| formula | case | functional | remark | result |
|---|---|---|---|---|
| the reaction Rh(hfac)* → Rh(CF3C(O)CC(CF3)O)* + H* on Rh(211) | hfac: hexafluoroacetylacetonate | harmonic transition-state theory on r2SCAN+rVV10//rev-vdW-DF2 | the same calculation in rev-vdW-DF2 missed its lab check on barriers; the slab's lower magnetic state isn't used | log10 of the forward rate constant in s⁻¹ (200 °C) 4.2; log10 of the forward rate constant in s⁻¹ (300 °C) 5.7; log10 of the forward rate constant in s⁻¹ (400 °C) 6.8; log10 of the backward rate constant in s⁻¹ (300 °C, per site at unit coverages) 4.7 |
| CH2C(O)CC(C)O* + O* → CHC(O)CC(C)O* + OH* on Mo(321) | - | harmonic transition-state theory on r2SCAN+rVV10//rev-vdW-DF2 | the same calculation in rev-vdW-DF2 missed its lab check on barriers | log10 of the forward rate constant in s⁻¹ (200 °C, per site at unit coverages) 1.0; log10 of the forward rate constant in s⁻¹ (300 °C, per site at unit coverages) 3.1; log10 of the forward rate constant in s⁻¹ (400 °C, per site at unit coverages) 4.6; log10 of the backward rate constant in s⁻¹ (300 °C, per site at unit coverages) 4.5 |
| reaction Ir(MeCp)* → Ir* + (MeCp)* on Ir(111) | - | harmonic transition-state theory on r2SCAN+rVV10//rev-vdW-DF2 | the same calculation in rev-vdW-DF2 missed its lab check on barriers; DFT didn't follow the whole path | log10 of the forward rate constant in s⁻¹ (200 °C) -2.3; log10 of the forward rate constant in s⁻¹ (300 °C) -0.1; log10 of the forward rate constant in s⁻¹ (400 °C) 1.5; log10 of the backward rate constant in s⁻¹ (300 °C, per site at unit coverages) 7.5 |
| the reaction CH3NCH(O)O* → CH3N* + HCOO* on Cu(111) | - | harmonic transition-state theory on r2SCAN+rVV10//rev-vdW-DF2 | the same calculation in rev-vdW-DF2 missed its lab check on barriers | log10 of the forward rate constant in s⁻¹ (200 °C) 8.9; log10 of the forward rate constant in s⁻¹ (300 °C) 9.7; log10 of the forward rate constant in s⁻¹ (400 °C) 10.2; log10 of the backward rate constant in s⁻¹ (300 °C, per site at unit coverages) -0.8 |
| loss of one I atom from adsorbed SiCl3I to the surface, forming SiCl3* and I*, on Si-terminated TaSi2(10-12) | - | harmonic transition-state theory on optB88-vdW//rev-vdW-DF2 | the same calculation in rev-vdW-DF2 missed its lab check on barriers | log10 of the forward rate constant in s⁻¹ (200 °C) 9.6; log10 of the forward rate constant in s⁻¹ (300 °C) 10.2; log10 of the forward rate constant in s⁻¹ (400 °C) 10.6; log10 of the reaction probability per collision from the gas (300 °C) -1.7 |
| the reaction Ni(acac)2* → Ni(CH3C(O)CC(CH3)O)(acac)* + H* on Al/Ni-terminated NiAl(110) precovered with 1.2 acac per nm² | 1.64 nm² cell, acac: acetylacetonate | harmonic transition-state theory on rev-vdW-DF2 | this method missed its lab check on clean surfaces' barriers; may be too fast, as any rise to the separated fragments isn't counted | log10 of the forward rate constant in s⁻¹ (200 °C) -4.5; log10 of the forward rate constant in s⁻¹ (300 °C) -1.8; log10 of the forward rate constant in s⁻¹ (400 °C) 0.1 |
| surface reaction CH3C(CH3)O_ads → CH3C(CH2)O_ads + H_ads on single-crystal Ru(0001) | - | harmonic transition-state theory on rev-vdW-DF2 | this method missed its lab check on barriers | log10 of the forward rate constant in s⁻¹ (200 °C) 10.6; log10 of the forward rate constant in s⁻¹ (300 °C) 11.0; log10 of the forward rate constant in s⁻¹ (400 °C) 11.3; log10 of the backward rate constant in s⁻¹ (300 °C, per site at unit coverages) 4.8; log10 of the reaction probability per collision from the gas (300 °C) 0.0 |
| ScCp2Cl* + Al(CH3)3* → ScCp2* + Al(CH3)3Cl* on the Al/Sc-terminated Al3Sc(111) surface | - | harmonic transition-state theory on r2SCAN+rVV10//rev-vdW-DF2 | the same calculation in rev-vdW-DF2 missed its lab check on barriers; a lower path, on which other bonds change too, may exist; only an estimate, as no saddle converged | log10 of the forward rate constant in s⁻¹ (200 °C, per site at unit coverages) 5.5; log10 of the forward rate constant in s⁻¹ (300 °C, per site at unit coverages) 6.8; log10 of the forward rate constant in s⁻¹ (400 °C, per site at unit coverages) 7.7 |
| the reaction SiCl2SiCl3* → SiCl3* + SiCl2* on Ni/Si-terminated NiSi(111) | - | harmonic transition-state theory on RPBE//rev-vdW-DF2 | an earlier saddle may be higher | log10 of the forward rate constant in s⁻¹ (200 °C) 2.7; log10 of the forward rate constant in s⁻¹ (300 °C) 4.3; log10 of the forward rate constant in s⁻¹ (400 °C) 5.5; log10 of the backward rate constant in s⁻¹ (300 °C, per site at unit coverages) -2.4 |
| elementary step Ti(NH)I* → TiNI* + H* at the N/Ti-terminated (100) surface of TiN | - | harmonic transition-state theory on rev-vdW-DF2 | this method missed its lab check on barriers; the barrier may be too low, as DFT didn't follow the whole path | log10 of the forward rate constant in s⁻¹ (200 °C) 3.8; log10 of the forward rate constant in s⁻¹ (300 °C) 5.3; log10 of the forward rate constant in s⁻¹ (400 °C) 6.4; log10 of the backward rate constant in s⁻¹ (300 °C, per site at unit coverages) 12.9 |
| CH3I* → CH3* + I* on the Si-terminated tetragonal WSi2(112) surface | - | harmonic transition-state theory on r2SCAN+rVV10//rev-vdW-DF2 | the same calculation in rev-vdW-DF2 missed its lab check on barriers | log10 of the forward rate constant in s⁻¹ (200 °C) 7.5; log10 of the forward rate constant in s⁻¹ (300 °C) 8.3; log10 of the forward rate constant in s⁻¹ (400 °C) 8.8; log10 of the backward rate constant in s⁻¹ (300 °C, per site at unit coverages) -12.1; log10 of the reaction probability per collision from the gas (300 °C) -1.7 |
| loss of one I atom from adsorbed SiI4 to the surface, forming SiI3* and I*, on Si-terminated CoSi2(111) | - | harmonic transition-state theory on rev-vdW-DF2 | this method missed its lab check on barriers | log10 of the forward rate constant in s⁻¹ (200 °C) 11.2; log10 of the forward rate constant in s⁻¹ (300 °C) 11.5; log10 of the forward rate constant in s⁻¹ (400 °C) 11.8; log10 of the backward rate constant in s⁻¹ (300 °C, per site at unit coverages) -2.1; log10 of the reaction probability per collision from the gas (300 °C) -0.2 |
| cleavage of AlH(CH3)Cl* into AlHCl* and CH3* on γ-TiAl(110) terminated by Al | - | harmonic transition-state theory on rev-vdW-DF2 | this method missed its lab check on barriers | log10 of the forward rate constant in s⁻¹ (200 °C) 7.6; log10 of the forward rate constant in s⁻¹ (300 °C) 8.4; log10 of the forward rate constant in s⁻¹ (400 °C) 9.1; log10 of the backward rate constant in s⁻¹ (300 °C, per site at unit coverages) 11.2; log10 of the reaction probability per collision from the gas (300 °C) 0.0 |
| CHC* → CH* + C* on Al-terminated Al3Ta(110) | - | harmonic transition-state theory on rev-vdW-DF2 | this method missed its lab check on barriers; the saddle has no imaginary mode on a rigid slab | log10 of the forward rate constant in s⁻¹ (200 °C) 1.2; log10 of the forward rate constant in s⁻¹ (300 °C) 3.2; log10 of the forward rate constant in s⁻¹ (400 °C) 4.7; log10 of the backward rate constant in s⁻¹ (300 °C, per site at unit coverages) 9.5 |
| surface reaction CH2CHCH_ads → CHCHCH_ads + H_ads on single-crystal Co(0001) | - | harmonic transition-state theory on RPBE//rev-vdW-DF2 | - | log10 of the forward rate constant in s⁻¹ (200 °C) 8.9; log10 of the forward rate constant in s⁻¹ (300 °C) 9.7; log10 of the forward rate constant in s⁻¹ (400 °C) 10.3; log10 of the backward rate constant in s⁻¹ (300 °C, per site at unit coverages) 8.8 |
| splitting of surface-bound Mo(NH3)(CO) into surface-bound Mo(NH2)(CO) and one hydrogen adatom on the (001) face of beta-Mo2N terminated by molybdenum and nitrogen | - | harmonic transition-state theory on optB88-vdW//rev-vdW-DF2 | the same calculation in rev-vdW-DF2 missed its lab check on barriers | log10 of the forward rate constant in s⁻¹ (200 °C) 2.6; log10 of the forward rate constant in s⁻¹ (300 °C) 4.2; log10 of the forward rate constant in s⁻¹ (400 °C) 5.3; log10 of the backward rate constant in s⁻¹ (300 °C, per site at unit coverages) -2.9 |
| reaction Mo(N(CH3)2)2* + H* → Mo(N(CH3)2)* + HN(CH3)2* on Si-terminated Mo3Si(110) | - | harmonic transition-state theory on r2SCAN+rVV10//rev-vdW-DF2 | the same calculation in rev-vdW-DF2 missed its lab check on barriers; the saddle is only one stage's, and another may be higher; DFT didn't follow the whole path | log10 of the forward rate constant in s⁻¹ (200 °C, per site at unit coverages) 2.8; log10 of the forward rate constant in s⁻¹ (300 °C, per site at unit coverages) 5.0; log10 of the forward rate constant in s⁻¹ (400 °C, per site at unit coverages) 6.5; log10 of the backward rate constant in s⁻¹ (300 °C, per site at unit coverages) 7.0 |
| elementary step cyclo[CCH2CH2CHCHCH2CH2CH]* ⟶ cyclo[CCH2CH2CHCHCHCH2CH]* + H* on the Al-terminated (001) facet of θ-phase CuAl2 | - | harmonic transition-state theory on optB88-vdW//rev-vdW-DF2 | the same calculation in rev-vdW-DF2 missed its lab check on barriers | log10 of the forward rate constant in s⁻¹ (200 °C) 2.0; log10 of the forward rate constant in s⁻¹ (300 °C) 3.8; log10 of the forward rate constant in s⁻¹ (400 °C) 5.2; log10 of the backward rate constant in s⁻¹ (300 °C, per site at unit coverages) 4.8 |
| the reaction Al(CH3CH(CH2)CH3)(Cp)* → Al(CH3CH(CH2)CH3)* + (Cp)* on Al/Co-terminated CoAl(110) | - | harmonic transition-state theory on optB88-vdW//rev-vdW-DF2 | the same calculation in rev-vdW-DF2 missed its lab check on barriers; the program warned about an electronic state | log10 of the forward rate constant in s⁻¹ (200 °C) 9.4; log10 of the forward rate constant in s⁻¹ (300 °C) 10.1; log10 of the forward rate constant in s⁻¹ (400 °C) 10.6 |
| elementary step IrH(PF3)* → Ir(PF3)* + H* at the Al/Ir-terminated (110) surface of IrAl | - | harmonic transition-state theory on RPBE//rev-vdW-DF2 | - | log10 of the forward rate constant in s⁻¹ (200 °C) 9.6; log10 of the forward rate constant in s⁻¹ (300 °C) 10.3; log10 of the forward rate constant in s⁻¹ (400 °C) 10.8; log10 of the backward rate constant in s⁻¹ (300 °C, per site at unit coverages) 11.0 |
| surface reaction CH3N(CH)CH2CH(CH3)O_ads → CH3N(C)CH2CH(CH3)O_ads + H_ads on single-crystal Ni(111) | - | harmonic transition-state theory on optB88-vdW//rev-vdW-DF2 | the same calculation in rev-vdW-DF2 missed its lab check on barriers | log10 of the forward rate constant in s⁻¹ (200 °C) 12.5; log10 of the forward rate constant in s⁻¹ (300 °C) 12.6; log10 of the forward rate constant in s⁻¹ (400 °C) 12.7; log10 of the backward rate constant in s⁻¹ (300 °C, per site at unit coverages) 5.5 |
| reaction TiI* + H* → Ti* + HI* on Si-terminated TiSi(210) (axes b < c < a) | - | harmonic transition-state theory on rev-vdW-DF2 | this method missed its lab check on barriers; probably too high; no saddle, and the path may rise further | log10 of the forward rate constant in s⁻¹ (200 °C, per site at unit coverages) -10.5; log10 of the forward rate constant in s⁻¹ (300 °C, per site at unit coverages) -6.1; log10 of the forward rate constant in s⁻¹ (400 °C, per site at unit coverages) -3.0; log10 of the backward rate constant in s⁻¹ (300 °C, per site at unit coverages) 12.3 |
| SiF2* → SiF* + F* on the Si-terminated C54-TiSi2(111) surface | - | harmonic transition-state theory on RPBE//rev-vdW-DF2 | the surface itself rearranges | log10 of the forward rate constant in s⁻¹ (200 °C) 0.6; log10 of the forward rate constant in s⁻¹ (300 °C) 2.6; log10 of the forward rate constant in s⁻¹ (400 °C) 4.0; log10 of the backward rate constant in s⁻¹ (300 °C, per site at unit coverages) 6.5; log10 of the reaction probability per collision from the gas (300 °C) -3.9 |